Formula, System, Theory, Remark, Result
amorphous oxide of In and Ga in the atomic ratio 1:1, "Ga atom (with a share of the trapped electrons; neighbours O at 1.84, 1.94 and 2.02 Å; nearest metal In at 2.79 Å; 4.09 Å from the defect) at an O vacancy holding one H (charge -1; as H on metal; the missing O was bonded to 1 In and 2 Ga; nearest metals Ga at 1.7 Å, In at 2.0 Å, Ga at 3.0 Å, Ga at 3.5 Å and Ga at 3.5 Å)", HSE06 on r2SCAN geometries, "such values missed their lab check; a learned potential made the glass; it may ionize in a larger cell; metals trap two of the electrons, and in HSE06 such forms are almost never as stable as charge +1; includes a lasting rearrangement of the glass", quadrupole coupling C_Q of ⁷¹Ga -23.5 MHz; field-gradient asymmetry η 0.84
amorphous InGaZnO_x (In/Ga/Zn molar ratio 2/3/1), "Ga atom (bonded to 4 O; 3.18 Å from the defect) at an O vacancy (charge 0; the missing O was bonded to 2 Ga and 1 Zn; nearest metals Ga at 0.9 Å, Ga at 2.0 Å, Zn at 2.2 Å, Zn at 2.9 Å and Ga at 3.2 Å)", HSE06 on r2SCAN geometries, such values missed their lab check; a learned potential made the glass; includes a lasting rearrangement of the glass, quadrupole coupling C_Q of ⁷¹Ga 16.0 MHz
amorphous Ga-Zn oxide (Ga:Zn = 2:1), "Ga atom (bonded to 4 O; to 5 O without the defect; 2.59 Å from the defect) at an O vacancy (charge +2; the missing O was bonded to 3 Ga; nearest metals Ga at 2.1 Å, Ga at 2.1 Å, Ga at 2.6 Å, Ga at 2.8 Å and Zn at 2.9 Å)", r²SCAN, such values missed their lab check; a learned potential made the glass, quadrupole coupling C_Q of ⁷¹Ga 14.2 MHz; field-gradient asymmetry η 0.86
Ga₂O₃ (amorphous), "Ga atom (bonded to 5 O; 3.06 Å from the defect) at an O vacancy holding one H (charge -1; as H on metal; the missing O was bonded to 3 Ga; nearest metals Ga at 1.9 Å, Ga at 1.9 Å, Ga at 2.0 Å, Ga at 2.6 Å and Ga at 3.2 Å)", r²SCAN, such values missed their lab check; a learned potential made the glass; metals trap two of the electrons, quadrupole coupling C_Q of ⁷¹Ga -15.5 MHz; field-gradient asymmetry η 0.60
amorphous InGaZnO_x (In/Ga/Zn molar ratio 1/2/1), "Ga atom (bonded to 4 O; 2.46 Å from the defect) at interstitial H (charge +1; as a hydroxyl; nearest metals Ga at 2.5 Å, Zn at 2.5 Å, Zn at 2.6 Å, In at 2.8 Å and Ga at 3.0 Å)", r²SCAN, such values missed their lab check; a learned potential made the glass, quadrupole coupling C_Q of ⁷¹Ga 17.5 MHz; field-gradient asymmetry η 0.51
amorphous oxide of In and Ga in the atomic ratio 1:5, "Ga atom (bonded to 5 O; 3.56 Å from the defect) at an O vacancy holding one H (charge -1; as H on metal; the missing O was bonded to 4 Ga; nearest metals Ga at 1.4 Å, Ga at 1.8 Å, Ga at 2.3 Å, Ga at 2.5 Å and Ga at 3.3 Å)", LAK on r2SCAN geometries, "such values missed their lab check; a learned potential made the glass; it may ionize in a larger cell; metals trap two of the electrons, and in HSE06 such forms are almost never as stable as charge +1; the sign means little, as η is near 1", quadrupole coupling C_Q of ⁷¹Ga -22.8 MHz
amorphous oxide of In and Ga in the atomic ratio 1:2, "Ga atom (neighbours O at 1.95, 1.97, 1.98 and 2.12 Å; H at 1.59 Å; nearest metal Ga at 3.02 Å; 1.59 Å from the defect) at an O vacancy holding two H (charge 0; as two H on metals; the missing O was bonded to 3 Ga; nearest metals Ga at 1.9 Å, Ga at 2.3 Å, Ga at 2.4 Å, Ga at 2.9 Å and Ga at 3.0 Å)", LAK on r2SCAN geometries, such values missed their lab check; a learned potential made the glass, quadrupole coupling C_Q of ⁷¹Ga -23.6 MHz; field-gradient asymmetry η 0.64
amorphous InGaZnO_x (In/Ga/Zn molar ratio 1/4/1), "Ga atom (bonded to 4 O at 1.82 to 1.89 Å) (the higher in coupling of 2 such), defect-free, quenched sample 3", r2SCAN with semicore states, such values missed their lab check; a learned potential made the glass, quadrupole coupling C_Q of ⁷¹Ga 23.4 MHz
amorphous InGaZnO_x (In/Ga/Zn molar ratio 2/1/3), "Ga atom (bonded to 4 O at 1.80 to 1.88 Å), defect-free, quenched sample 7", LAK on r2SCAN geometries, such values missed their lab check; a learned potential made the glass, quadrupole coupling C_Q of ⁷¹Ga -13.3 MHz
amorphous Ga-Zn oxide (Ga:Zn = 1:1), "Ga atom (bonded to 4 O; 3.48 Å from the defect) at an O vacancy holding two H (charge 0; as two H on metals; the missing O was bonded to 2 Ga and 1 Zn; nearest metals Ga at 1.7 Å, Ga at 2.0 Å, Zn at 2.4 Å, Zn at 3.0 Å and Zn at 3.3 Å)", HSE06 on r2SCAN geometries, such values missed their lab check; a learned potential made the glass, quadrupole coupling C_Q of ⁷¹Ga 17.0 MHz
amorphous In-Ga-Zn oxide (In:Ga:Zn = 5:1:3), "Ga atom (bonded to 4 O at 1.82 to 1.89 Å), defect-free, quenched sample 6", r2SCAN with semicore states, such values missed their lab check; a learned potential made the glass, quadrupole coupling C_Q of ⁷¹Ga 23.2 MHz
amorphous InGaZnO_x (In/Ga/Zn molar ratio 3/2/1), "Ga atom (neighbours O at 1.87, 1.87 and 1.95 Å; H at 1.61 and 2.00 Å; nearest metal Zn at 3.17 Å; 1.61 Å from the defect) at an O vacancy holding two H (charge 0; as two H on metals; the missing O was bonded to 1 In, 1 Ga and 1 Zn; nearest metals Ga at 1.8 Å, Zn at 1.9 Å, In at 2.2 Å, Ga at 3.2 Å and Ga at 3.5 Å)", LAK on r2SCAN geometries, such values missed their lab check; a learned potential made the glass, quadrupole coupling C_Q of ⁷¹Ga -17.6 MHz; field-gradient asymmetry η 0.32
InGaZnO₄ (amorphous), "Ga atom (with a share of the trapped electrons; neighbours O at 1.92, 1.93 and 1.97 Å; nearest metal Zn at 2.63 Å; 1.55 Å from the defect) at an O vacancy holding one H (charge -1; as H on metal; the missing O was bonded to 1 In, 2 Ga and 1 Zn; nearest metals Ga at 1.5 Å, Zn at 1.7 Å, In at 2.4 Å, Ga at 2.5 Å and Ga at 2.9 Å)", HSE06 on r2SCAN geometries, "such values missed their lab check; a learned potential made the glass; it may ionize in a larger cell; metals trap two of the electrons, and in HSE06 such forms are almost never as stable as charge +1", quadrupole coupling C_Q of ⁷¹Ga 22.5 MHz; field-gradient asymmetry η 0.80
amorphous InGaZnO_x (In/Ga/Zn molar ratio 4/1/1), "Ga atom (bonded to 5 O at 1.83 to 2.08 Å), defect-free, quenched sample 5", LAK on r2SCAN geometries, such values missed their lab check; a learned potential made the glass, quadrupole coupling C_Q of ⁷¹Ga 15.7 MHz
amorphous oxide of In and Ga in the atomic ratio 2:1, "Ga atom (bonded to 5 O at 1.83 to 2.19 Å), defect-free, quenched sample 7", r2SCAN with semicore states, "such values missed their lab check; a learned potential made the glass; the sign means little, as η is near 1", quadrupole coupling C_Q of ⁷¹Ga 13.2 MHz
amorphous oxide of Ga and Zn in the atomic ratio 5:1, "Ga atom (with a share of the trapped electrons; neighbours O at 1.88, 1.95, 2.03 and 2.09 Å; nearest metal Ga at 2.41 Å; 2.56 Å from the defect) at interstitial H (charge -1; as a hydroxyl; nearest metals Ga at 2.4 Å, Ga at 2.6 Å, Ga at 2.7 Å, Zn at 3.0 Å and Ga at 3.2 Å)", HSE06 on r2SCAN geometries, such values missed their lab check; a learned potential made the glass; metals trap two of the electrons, quadrupole coupling C_Q of ⁷¹Ga -33.6 MHz; field-gradient asymmetry η 0.18